First-principles data

| compound | symmetry | system | method | remark | result |
|---|---|---|---|---|---|
| the reaction Ru(CH3C(CH)CHC(CH2)CH3)* → Ru* + CH3C(CH)CHC(CH2)CH3* on Ru(10-15) | - | - | rev-vdW-DF2 | this method missed its lab check; the barrier may be far too high, as the path may not begin at the reactant's lowest pose | forward barrier E_a,fwd, referenced to the adsorbed reactant 1.44 eV |
| dissociation of adsorbed NH₃ into adsorbed NH₂ and H on Cl-precovered Mo(110) (5.3 Cl atoms per nm²) | - | slab cell with a surface area of 1.12 nm² | harmonic transition-state theory on RPBE//rev-vdW-DF2 | the layer rearranges into a higher form than its reference, and a lower one may exist; any barrier to entering the layer is left out | common logarithm of the reaction probability per surface collision from the gas phase at 300 °C, layer blocking not included -9.3 |
| Y₄C₅ | Pbam | structure optimized with r2SCAN, axes chosen so that b > a > c | r²SCAN+SOC | - | a-axis ρ₀λ figure of merit in the constant-mean-free-path approximation 26.4 ×10⁻¹⁶ Ω m²; (ρ₀λ)_b, constant mean free path 23.9 ×10⁻¹⁶ Ω m²; c-axis ρ₀λ figure of merit in the constant-mean-free-path approximation 16.3 ×10⁻¹⁶ Ω m²; ρλ product (constant mean free path, from the direction-averaged conductivity) 21.3 ×10⁻¹⁶ Ω m² |
| niobium phosphide | I4₁md | - | RPBE on rescaled r²SCAN geometries | not checked against measurements | bulk ballistic G/A along [010] (T = 300 K) 0.0620 ×10¹⁵ S/m² |
| rutile TiO₂ supercell (8 formula units) with 1 Si substituting for Ti | - | (110) epi film, biaxial strain 0%, SG C2/m, ideal rutile axes a ≤ b | GGA-PBEsol | the same calculation in PBEsol on the r2SCAN+rVV10 structure missed its lab check; for one orientation of the dopants | optical dielectric constant along the a axis 6.61; ε_∞ (E ∥ b) 6.61; optical-frequency dielectric constant for E ∥ c 7.98 |
| aqueous conversion of [Bi(C2H8N2)(H2O)5]³⁺ (distorted pentagonal bipyramidal, singlet, ligand bound by 2 amine N) to [Bi(C2H8N2)(H2O)4]³⁺ (octahedral, singlet, ligand bound by 2 amine N) | - | balanced by liquid water; ligand, in any protonation state: ethylenediamine | PBE0-D3(BJ)/SMD//B3LYP-D4 with no outer waters | not checked against measurements | Gibbs energy change under standard-state conditions at 25 °C 3.6 kJ mol⁻¹ |
| HZO | Pc | substitutional carbon on the oxygen site neighboring an oxygen monovacancy (C_O–V_O), polar orthorhombic phase, Hf and Zr in alternate (001) planes, charge +1, spin 1/2, on the O site with 2 Hf and 2 Zr at a mean 2.19 Å and the O site with 2 Hf and 2 Zr at a mean 2.19 Å, about C1 symmetry, nucleus: O with 2 Hf at 2.04 to 2.13 Å and 1 Zr at 2.14 Å, 2.84 Å from the atom with the most spin | PBEsol on HSE06 geometries | this charge is never the stable one | isotropic ¹⁷O hyperfine constant A_iso -6.00 MHz; b(¹⁷O) in A∥ = a + 2b -6.44 MHz; ¹⁷O quadrupole coupling constant 1.11 MHz; local spin population from Voronoi analysis 0.045 electrons |
| tungsten carbide | P6̄m2 | freestanding 2.41-nm-thick (0001)-oriented thin film, 17-layer slab, W-terminated on both sides | r²SCAN | not checked against measurements | E − E_bulk per atom (0 K, μ of excess atoms set to that of metallic W) 0.192 eV atom⁻¹; surface energy per nominal area at 0 K (excess atoms referenced to W metal) 3.54 J m⁻² |
| aqueous equilibrium [Ti(H2O)7]⁴⁺ + F⁻ ⇌ [TiF(H2O)5]³⁺ + 2 H2O | - | - | LC-ωPBE-D3(BJ)/SMD//B3LYP-D4 with no outer waters | the same calculation in ωB97M-V/SMD missed its lab check; the method's mean absolute error on like measurements is 8.8 log units | log10 of the stability constant at 25 °C 37.5 |
| hydrogen interstitial (H_i) in a-In-Ga-Zn-O with In:Ga:Zn = 4:1:1 | - | E_F at the CBM, referenced to ½H₂ | r²SCAN | a learned potential made the glass; not checked against measurements | standard deviation of the defect formation energy across sites (q = +1) 0.17 eV; intersite standard deviation of the energy of formation at charge -1 (hydride centres only at charge -1) 0.28 eV |
| acid dissociation [Ti(C₂H₄NO₂)(OH)₃(H₂O)] ⇌ [TiO(C₂H₄NO₂)(OH)₂(H₂O)]⁻ + H⁺ in water | - | ligand, in any protonation state: glycinate | PBE0-D3(BJ)/SMD//B3LYP-D4 with 12 explicit outer waters | the same calculation in ωB97M-V/SMD missed its lab check; the method's mean absolute error on like measurements is 2.2 log units | acid dissociation constant (pKa) at 25 °C 7.0 |
| 3C-SiC | F-43m | Mo on C's site | r²SCAN | - | Q_Bader(Mo), q = +2 -0.42 e; Q_Bader(Mo), q = +1 -0.57 e; Q_Bader(Mo), q = 0 -0.68 e |
| Zn-site-doped ZnO (P63mc, [Sc]/([Sc]+[Zn]) = 2.78%, N_Sc = 1.2×10²¹ cm⁻³) | - | neutral dopants in a periodic supercell, undoped r2SCAN lattice parameters | r²SCAN | not checked against measurements | average relative lattice constant change expected on relaxing the supercell 0.303 %; c-axis strain ε_c for an unconstrained cell 0.236 %; basal-plane strain upon cell relaxation 0.336 %; Δa/a per unit doping concentration 2.57 Å3; computed energy gap change attributable purely to doping-induced lattice strain -0.012 eV |
| HCOOH(ads) on bare α-phase MoO₃(010) | - | coverage 0.77 × 10¹⁴ cm⁻², molecular state | r²SCAN+rVV10 | - | shortest hydrogen bond (O-H···O), adsorbate H to acceptor 1.97 Å; largest C-O bond length change upon adsorption -0.019 Å; largest O-H bond length change upon adsorption 0.006 Å; largest C-H bond length change upon adsorption -0.001 Å |
| interstitial O at the Σ11 (113)[1-10] symmetric tilt grain boundary in fluorite CoSi2 | - | one solute atom per 0.94 nm² | GGA-PBEsol | not checked against measurements; the fracture surfaces are metastable | Rice-Wang change in cleavage work per impurity atom (negative when embrittling), impurity at its minimum-energy site on either cleaved surface -1.80 eV |
| neutral Ga–P bond hydrolysis in Ga(OH)₂(H₂O)–PH₂ (GaP cluster model) in water | - | hydrolysis in pure water, 3 additional explicit water molecules | B3LYP-D4/C-PCM | this method missed its lab check; the metal has fewer neighbors than in many solids, so may react far more easily than its film; the metal may hold too few waters; ωB97M-V's barriers on metals are below measured ones | free energy difference at 25 °C between the two points that fix the ωB97M-V barrier (upper minus lower) 60.6 kJ mol⁻¹ |
| fluorine transfer from adsorbed SiFN(CH₃)₂ to the Si-terminated (101̄1) surface of hexagonal MoSi₂ to form adsorbed SiN(CH₃)₂ | - | - | RPBE//rev-vdW-DF2 | not checked against measurements | reaction energy relative to isolated adsorbed species, without coadsorbate interactions -0.15 eV |
| Al3Zr | I4/mmm | Al vacancy, site of multiplicity 4 and symmetry -4m2, D023 structure | r²SCAN + dilute-defect thermodynamics | this method missed its lab check on diffusion in compounds | apparent defect formation energy at 300 °C, stoichiometric composition 2.11 eV; apparent defect formation energy at 300 °C, 0.2 at.% excess Al 2.64 eV; apparent defect formation energy at 300 °C, 0.2 at.% excess Zr 1.70 eV |
| bare Ge(100) in the p(2×2) buckled-dimer reconstruction | - | reacted SiCl4 (split into Cl3Si (on Ge) and Cl (on Ge)), coverage 0.78 × 10¹⁴ cm⁻² | r²SCAN on r²SCAN+rVV10 geometries | other products may be lower | adsorption-induced vacuum level shift ΔE_vac (relative to the surface without adsorbate) 0.43 eV |
| the gas-phase dissociative electron attachment e⁻ + SiF(SH) → SiF + SH⁻ | - | - | r²SCAN-D4//ωB97X-D3(BJ) | not checked against measurements | thermodynamic threshold (T = 0 K) 1.52 eV |
| indium phosphide | - | substitutional germanium on the phosphorus site (Ge_P), q = -1, defect density 1×10²⁰ cm⁻³, without phonon-carrier scattering | r²SCAN + T-matrix and Boltzmann transport | this method missed its lab check on dopants that give free carriers | average defect scattering rate of 0.5 THz phonons from mass contrast alone 0.0069 ns⁻¹; average defect scattering rate of 1 THz phonons from mass contrast alone 0.16 ns⁻¹; average defect scattering rate of 1.5 THz phonons from mass contrast alone 1.8 ns⁻¹; average defect scattering rate of 2 THz phonons from mass contrast alone 5.5 ns⁻¹; average defect scattering rate of 3 THz phonons from mass contrast alone 2.5 ns⁻¹ |
| one K adatom on free-standing monolayer 1H-MoS₂ with one Mo replaced by Nb | - | - | HSE06+rVV10 on r²SCAN+rVV10 geometries | the same calculation in r2SCAN+rVV10 missed its lab check | binding strength at the deepest site, measured from the isolated atom (positive if bound) 3.87 eV; transition-state energy for penetration relative to the free atom 7.76 eV; energy of the most strongly bound site measured from the adatom state on the pristine sheet -1.95 eV; relative energy of the pass-through transition state (zero: adatom on pristine sheet) 9.68 eV |
| amorphous InGaZnO4 | - | O atom (bonded to 2 In and 1 Ga; 3.31 Å from the defect) at an O vacancy holding one H (charge -1; as H on metal; the missing O was bonded to 2 In and 1 Zn; nearest metals In at 1.9 Å, Zn at 2.2 Å, In at 2.2 Å, Ga at 3.3 Å and Ga at 3.6 Å) | HSE06 on r²SCAN geometries | such values missed their lab check; a learned potential made the glass; it may ionize in a larger cell; metals trap two of the electrons, and in HSE06 such forms are almost never as stable as charge +1; includes a lasting rearrangement of the glass | ¹⁷O quadrupolar coupling constant C_Q 3.56 MHz |
| gaseous Mo(C6H6) | - | name: (benzene)molybdenum | ωB97M-V//ωB97X-D3(BJ) | - | E(cation, optimized) − E(cation, neutral geometry) -0.03 eV; anion relaxation energy (E_relaxed − E_neutral geometry) -0.03 eV |
| gas-phase reaction SnH3(NEtMe) → SnH3 + NEtMe | - | - | r²SCAN-D4//PBE0-D3(BJ) | not checked against measurements | bond dissociation enthalpy (BDE) at 298 K 221.4 kJ mol⁻¹ |
| methylated amorphous SiO₂ with 2.8 Si-CH₃/nm² and 1.4 OH/nm² (model of SiOCH) | - | reaction Ru(C6H6)(chd) → Ru(C6H6)* + chd (with further changes of bonds; Ru(C6H6)(chd) = (benzene)(1,3-cyclohexadiene)ruthenium), in-plane cell area 1.45 nm² | rev-vdW-DF2//r²SCAN+rVV10 | r2SCAN+rVV10 missed its lab check on barriers; a lower path may exist; one patch of a glass that a learned potential made; other bonds change too; the slab may have a lower form | barrier height measured from the adsorbed state 2.02 eV; apparent barrier (transition state vs. separated reactants) 1.33 eV |
| interstitial Cu in organosilicate glass (SiCOH) with a CH3/Si ratio of 2/3 | - | charge state -1, ground-state site in each structural model, averaged over models | r²SCAN | the glass is a bond-switching model | q_Bader(Cu) 0.22 e; N↑ − N↓ 0 μB |
| hydrolytic breaking of the Si-Si bond by aqueous acid (H₃O⁺) in silicon modeled as the cluster Si(SiH₃)(OH)₂-SiH₃ | - | reactants plus 3 explicit H2O, etchant conc. 1 M, direct non-adduct route | LC-ωPBE-D3(BJ)/SMD//B3LYP-D4 | this method missed its lab check; the change with temperature is unreliable; probably too high, as the hydronium must stay beside the bond | log10(k_Eyring/s⁻¹) per bond at 80 °C with 1 mol/L etchant -11.4; log10(k_Eyring/s⁻¹) per bond at 160 °C with 1 mol/L etchant -8.9 |
| polar o-Hf₀.₅Zr₀.₅O₂ with 3.12% of the cations replaced by Sr and 1.56% of the O sites left vacant as compensation | - | (001) film, -1% biaxial strain, one Zr₁₆Hf₁₅SrO₆₃ SQS | r²SCAN+rVV10 | not checked against measurements | lattice parameter a 5.209 Å; b-axis lattice parameter 4.996 Å; cell length c 5.120 Å |
| dissociation of gaseous BF₂(OH₂) into BF₂ and H₂O | - | - | PBE0-D3(BJ)//ωB97X-D3(BJ) | not checked against measurements | bond cleavage energy at 0 K 0.26 eV |
| isolated system of one neutral neon atom and one neutral rhodium atom | - | lowest-energy state found, with respect to the isolated atoms | scalar-relativistic MP2 | not checked against measurements | E_int at R = 1.3 Å 17.96 eV; E_int at R = 1.4 Å 11.33 eV; E_int at R = 1.5 Å 7.178 eV; E_int at R = 2 Å 0.810 eV; E_int at R = 2.2 Å 0.540 eV; E_int at R = 2.4 Å 0.285 eV |
| surface decomposition of AlH₃Cl* to AlH₂Cl* + H* on the Al termination of Al₃Ta(110) | - | - | rev-vdW-DF2 | this method missed its lab check | forward barrier E_a,fwd, referenced to the adsorbed reactant 0.21 eV |